Computed values

formula, space group, system, method, remark, result
zinc blende CdS, -, Sn_S center, HSE06, -, transition level ε(+1/+4) measured from the VBM 0.89 eV; transition level ε(+1/+4) measured down from the CBM 1.22 eV; transition level ε(0/+1) measured from the VBM 1.43 eV; transition level ε(0/+1) measured down from the CBM 0.68 eV; transition level ε(-1/0) measured from the VBM 1.96 eV; transition level ε(-1/0) measured down from the CBM 0.15 eV
beta-Ga2O3, C2/m, "Re on Ga's site, in its lowest form at each charge", HSE06, not checked against measurements, "transition level ε(+2/+3) measured from the VBM 1.11 eV; ∂(ε(+3/+2) − E_VBM)/∂P -10 meV/GPa; pressure dependence of the (+3/+2) level depth below EC, d(EC − ET)/dP 56 meV/GPa"
4H-SiC, -, "Sr_C center, substitutional site 2a, coordination number 4 with Si ligands, mean bond length at the site 1.89 Å", DD-RSH-CAM, -, transition level ε(+3/+4) measured from the VBM 0.71 eV; transition level ε(+3/+4) measured down from the CBM 2.62 eV
hexagonal La₂O₃, -, Ptᵢ center, G₀W₀@r²SCAN + r²SCAN relaxation energies, "a lower state may be missing; spin-orbit coupling matters here, and is left out; less sure for a partly filled d or f shell; r2SCAN misplaces the host's 4f levels; an unsure finite-size correction; the host's gap may be too narrow; not converged with the cell's size; not checked against measurements", transition level ε(+2/+4) measured from the VBM 1.49 eV
α-quartz SiO₂, "P3₂21, No. 154", "Bi_Si center, net spin moment: 1 μB for charge 0, 0 μB for charge -1", r2SCAN, this method missed its lab check, transition level ε(-1/0) measured from the VBM 2.50 eV; transition level ε(-1/0) measured down from the CBM 4.11 eV
wurtzite GaN, "P6₃mc, No. 186", "Li_Ga-V_N, most stable geometry for each charge state", r2SCAN, its two charges lie on unlike sites or axes; not checked against measurements, "transition level ε(-1/+1) measured from the VBM 0.70 eV; ∂(ε(+1/-1) − E_VBM)/∂P -34 meV/GPa; pressure dependence of the (+1/-1) level depth below EC, d(EC − ET)/dP 70 meV/GPa"
an adatom of N on the S face on free-standing monolayer MoSSe (Janus 2H), -, -, dielectric-dependent range-separated hybrid r²SCAN, the same atoms are lower as another defect; such values missed their lab check, transition level ε(0/+1) measured from the VBM 0.95 eV; transition level ε(0/+1) measured down from the CBM 1.64 eV; (+1/0) charge transition level relative to the vacuum level -5.38 eV; transition level ε(-1/0) measured from the VBM 1.75 eV; transition level ε(-1/0) measured down from the CBM 0.84 eV; (0/-1) charge transition level relative to the vacuum level -4.58 eV
W on Se's site in free-standing monolayer WSSe (Janus 2H), -, -, r²SCAN+rVV10, such values missed their lab check, transition level ε(+1/+2) measured from the VBM -0.59 eV; transition level ε(+1/+2) measured down from the CBM 2.44 eV; (+2/+1) charge transition level relative to the vacuum level -6.26 eV; transition level ε(0/+1) measured from the VBM 0.66 eV; transition level ε(0/+1) measured down from the CBM 1.19 eV; (+1/0) charge transition level relative to the vacuum level -5.00 eV
rhombohedral YOF, "R3̄m, No. 166", Tiᵢ center, r²SCAN with HSE06 band edges, a lower state may be missing; less sure for a partly filled d or f shell; an unsure finite-size correction; a charge may not be stable; the host's gap may be too narrow, transition level ε(+3/+4) measured from the VBM 2.15 eV; transition level ε(+3/+4) measured down from the CBM 4.49 eV; transition level ε(+2/+3) measured from the VBM 2.23 eV; transition level ε(+2/+3) measured down from the CBM 4.41 eV
β-Si₃N₄, "P6₃/m, No. 176", "Rhᵢ center, net spin moment: 1 μB for charge +2, 2 μB for charge +1", r2SCAN, this method missed its lab check, transition level ε(+1/+2) measured from the VBM 0.06 eV; transition level ε(+1/+2) measured down from the CBM 4.92 eV
ferroelectric orthorhombic HfO₂, -, La_Hf center, DD-RSH-CAM, less sure for a partly filled d or f shell; this method missed its lab check, transition level ε(-1/0) measured from the VBM 1.47 eV; transition level ε(-1/0) measured down from the CBM 5.63 eV
N_S in free-standing monolayer 2H-MoS₂ under 4% biaxial tensile strain, -, -, dielectric-dependent range-separated hybrid r²SCAN, such values missed their lab check, transition level ε(0/+1) measured from the VBM 0.17 eV; transition level ε(0/+1) measured down from the CBM 1.59 eV; (+1/0) charge transition level relative to the vacuum level -6.19 eV; transition level ε(-1/0) measured from the VBM 1.09 eV; transition level ε(-1/0) measured down from the CBM 0.67 eV; (0/-1) charge transition level relative to the vacuum level -5.27 eV
free-standing single layer of 1T-PtS₂ with one Pt atom missing, -, -, HSE06, such values missed their lab check, transition level ε(0/+1) measured from the VBM 0.50 eV; transition level ε(0/+1) measured down from the CBM 2.19 eV; (+1/0) charge transition level relative to the vacuum level -6.52 eV; transition level ε(-1/0) measured from the VBM 2.30 eV; transition level ε(-1/0) measured down from the CBM 0.39 eV; (0/-1) charge transition level relative to the vacuum level -4.72 eV
HfZrO₄, "Cmmm, No. 65", Ti_Hf center, r²SCAN with HSE06 band edges, less sure for a partly filled d or f shell; the host's gap may be too narrow; this method missed its lab check, transition level ε(-1/0) measured from the VBM 3.82 eV; transition level ε(-1/0) measured down from the CBM 1.48 eV
tetragonal BaTiO₃, "P4mm, No. 99", Niᵢ center, DD-RSH-CAM, the perfect host is probably unstable at 0 K; a lower state may be missing; less sure for a partly filled d or f shell; this method missed its lab check, transition level ε(+2/+3) measured from the VBM 1.18 eV; transition level ε(+2/+3) measured down from the CBM 3.16 eV; transition level ε(+1/+2) measured from the VBM 3.29 eV; transition level ε(+1/+2) measured down from the CBM 1.05 eV; transition level ε(0/+1) measured from the VBM 3.64 eV; transition level ε(0/+1) measured down from the CBM 0.71 eV
zinc blende GeSi, -, Pt_Ge center, r²SCAN with HSE06 band edges, "spin-orbit coupling matters here, and is left out; less sure for a partly filled d or f shell; a charge may not be stable", transition level ε(-2/-1) measured from the VBM 1.08 eV; transition level ε(-2/-1) measured down from the CBM 0.02 eV
polar orthorhombic ZrO₂, -, Mgᵢ center, r²SCAN with HSE06 band edges + a polaron self-interaction correction, the carriers may be the host's own; a lower state may be missing; a charge may not be stable; the host's gap may be too narrow; the carriers probably lie mostly on the host's atoms, transition level ε(+1/+2) measured from the VBM 4.56 eV; transition level ε(+1/+2) measured down from the CBM 0.94 eV; transition level ε(0/+1) measured from the VBM 4.72 eV; transition level ε(0/+1) measured down from the CBM 0.78 eV
h-BN, -, Pd_B center, G₀W₀@r²SCAN + r²SCAN+rVV10 relaxation energies, less sure for a partly filled d or f shell; the host's gap may be too narrow; not converged with the cell's size; not checked against measurements, transition level ε(0/+1) measured from the VBM 1.63 eV
cuprite (Cu₂O), -, P_O center, r²SCAN with HSE06 band edges, "spin-orbit coupling matters here, and is left out; the carriers probably lie mostly on the host's atoms; this method missed its lab check", transition level ε(-1/0) measured from the VBM 1.14 eV; transition level ε(-1/0) measured down from the CBM 0.90 eV
added Cu atom in a-Y₂O₃, -, mean of per-cell minimum-energy sites, PBEsol on r²SCAN geometries, not checked against measurements; a learned potential made the glass, transition level ε(+1/+2) measured from the VBM 0.77 eV
diamond cubic Si, "Fd3̄m, No. 227", "Al_Si-Au_Si, net spin moment: 1 μB for charge -1, 0 μB for charge -2", HISS, this method missed its lab check, transition level ε(-2/-1) measured from the VBM 1.19 eV; transition level ε(-2/-1) measured down from the CBM 0.23 eV
InGaZnO₄, "P2/m, No. 10", "W_In-Zn_Ga, cation-ordered supercell, global-minimum configuration found per charge state", DD-r²SCAN, its two charges lie on unlike sites or axes; not checked against measurements, "transition level ε(0/+1) measured from the VBM 3.33 eV; ∂(ε(+1/0) − E_VBM)/∂P -18 meV/GPa; pressure dependence of the (+1/0) level depth below EC, d(EC − ET)/dP 41 meV/GPa"
bixbyite In₂O₃, -, "Oᵢ-Oᵢ, most stable geometry for each charge state", HSEsol, not checked against measurements, "transition level ε(0/+1) measured from the VBM 1.06 eV; ∂(ε(+1/0) − E_VBM)/∂P -9 meV/GPa; pressure dependence of the (+1/0) level depth below EC, d(EC − ET)/dP 43 meV/GPa"
alpha-GeTe, R3m, In on Ge's site, HSE06, "spin-orbit coupling matters here, and is left out; may be too deep; this method missed its lab check", transition level ε(-1/0) measured from the VBM 0.18 eV; transition level ε(-1/0) measured down from the CBM 0.55 eV
ScAl7N8, Cm, "Re on Sc's site, an ordered alloy", HSE06, "spin-orbit coupling matters here, and is left out; less sure for a partly filled d or f shell; the carriers may be the host's own; a charge may not be stable; the host's gap may be too narrow", transition level ε(+3/+4) measured from the VBM 0.36 eV; transition level ε(+3/+4) measured down from the CBM 5.01 eV
free-standing 1T-SnS₂ monolayer with As at the S site, -, -, r²SCAN+rVV10, such values missed their lab check, transition level ε(-1/+1) measured from the VBM 0.93 eV; transition level ε(-1/+1) measured down from the CBM 1.02 eV; (+1/-1) charge transition level relative to the vacuum level -6.18 eV
a vacancy of Ga in free-standing monolayer GaS, -, -, dielectric-dependent range-separated hybrid r²SCAN, one charge is never the lowest in HSE06 (negative U); such values missed their lab check, transition level ε(0/+1) measured from the VBM 1.41 eV; transition level ε(0/+1) measured down from the CBM 2.88 eV; (+1/0) charge transition level relative to the vacuum level -5.93 eV; transition level ε(-1/0) measured from the VBM 1.45 eV; transition level ε(-1/0) measured down from the CBM 2.84 eV; (0/-1) charge transition level relative to the vacuum level -5.89 eV
C-type Y₂O₃, -, Wᵢ center, DD-RSH-CAM, "a lower state may be missing; spin-orbit coupling matters here, and is left out; less sure for a partly filled d or f shell; a charge may not be stable; the host's gap may be too wide; this method missed its lab check", transition level ε(+4/+5) measured from the VBM 2.50 eV; transition level ε(+4/+5) measured down from the CBM 4.58 eV; transition level ε(+2/+3) measured from the VBM 4.45 eV; transition level ε(+2/+3) measured down from the CBM 2.63 eV; transition level ε(+1/+2) measured from the VBM 4.67 eV; transition level ε(+1/+2) measured down from the CBM 2.41 eV
interstitial Na atom in porous organosilicate glass (SiCOH) with two methyls per three Si atoms, -, mean of per-cell minimum-energy sites, HSE06 on r²SCAN geometries, not checked against measurements; the glass is a bond-switching model, transition level ε(0/+1) measured from the VBM 5.88 eV
LiNbO3-type LiTaO₃, -, C_O center, DD-RSH-CAM, -, transition level ε(-2/+4) measured from the VBM 4.37 eV; transition level ε(-2/+4) measured down from the CBM 2.25 eV
B1 MgO, -, Rh_Mg center, r²SCAN with HSE06 band edges, less sure for a partly filled d or f shell; the host's gap may be too narrow, transition level ε(+1/+2) measured from the VBM 0.92 eV; transition level ε(+1/+2) measured down from the CBM 5.62 eV; transition level ε(0/+1) measured from the VBM 3.86 eV; transition level ε(0/+1) measured down from the CBM 2.68 eV; transition level ε(-1/0) measured from the VBM 4.56 eV; transition level ε(-1/0) measured down from the CBM 1.98 eV
AlSb, "F4̄3m, No. 216", Nᵢ center, HSE06, "a lower state may be missing; spin-orbit coupling matters here, and is left out; this method missed its lab check", transition level ε(-1/0) measured from the VBM 0.74 eV; transition level ε(-1/0) measured down from the CBM 1.01 eV; transition level ε(-3/-1) measured from the VBM 1.06 eV; transition level ε(-3/-1) measured down from the CBM 0.70 eV